Simulation summary

[PBEsol] LiRhIn2 (Fm-3m): density of states within about 0.2 eV of the Fermi level = 0.368 states/eV per atom, mean Fermi velocity = 9.023 10⁵ m/s, shear modulus (Hill average) = 42.38 GPa, Young's modulus (Hill average) = 112.1 GPa, elastic constant C11 = 130.2 GPa, elastic constant C12 = 92.71 GPa